Simulation summary

G0W0@r2SCAN run on ilmenite-type ZnTiO3 (space group R-3) finished: hole Fermi-surface complexity factor from one-shot GW = 7.6, G0W0 hole effective mass along the lightest direction = 1.54 mₑ, G0W0 hole effective mass along the heaviest direction = 1.63 mₑ, assured hole complexity factor (G0W0) = 6.7, assured hole density-of-states effective mass (G0W0) = 5.14 mₑ
G0W0@r2SCAN run on theta-Al2O3 finished: hole Fermi-surface complexity factor from one-shot GW = 1.4, G0W0 hole effective mass along the lightest direction = 1.94 mₑ, G0W0 hole effective mass along the heaviest direction = 5.33 mₑ, assured hole complexity factor (G0W0) = 1.4, assured hole density-of-states effective mass (G0W0) = 3.37 mₑ